When C on Al's site in AlSb [F-43m] is calculated with DFT-HSE06, the distance from the C atom to its nearest neighbour, Sb (charge +1) is 2.32 Å and the displacement of the C atom from the lattice site (charge +1) is 0.03 Å.
We ran r2SCAN+rVV10 on C on Ga's site in zinc-blende GaSb [F-43m] (remark: this charge state isn't settled) and found that its distance from the C atom to its nearest neighbour, Sb (charge +1) is 2.32 Å and its displacement of the C atom from the lattice site (charge +1) is 0.04 Å.